Calculated properties

* RbNaLiAsCl6 (#146): PBEsol electron band mass 1.23 m_0
* CsRbMgFeH6 (#156): PBEsol (remark: doubtful) electron band mass 1.08 m_0
* MgY2HfO6 (#14): PBEsol electron band mass 1.13 m_0
* PbSnSSe (Pm): r²SCAN+rVV10 electron band mass 0.21 m_0
* ZrSe2I2 (#2): r²SCAN+D3(BJ) electron band mass 1.74 m_0
* Y2SSe2 (#71): WC electron band mass 0.42 m_0
* CsRbNbVN4 (#216): HSEsol electron band mass 0.33 m_0
* Cd2HgSSe2 (I-4m2): SCAN electron band mass 0.04 m_0
* Sr2VInAl2S8 (#111): vdW-DF (remark: doubtful) electron band mass 1.33 m_0
* Ba2MgSeO6 (#225): r²SCAN electron band mass 0.33 m_0
* ordered In0.4Al0.6Sb (#119): LDA electron band mass 0.04 m_0
* B5P2AsBi2 (#1): HSE03 electron band mass 0.26 m_0